{"compound": "gas-phase dissociative ionization e⁻ + IrCp(C2H4)2 → IrCp(C2H4)⁺ + C2H4 + 2 e⁻", "method": "PBE0-D3(BJ)//ωB97X-D3(BJ)", "remark": "not checked against measurements", "thermochemical threshold at 0 K [eV]": 9.01}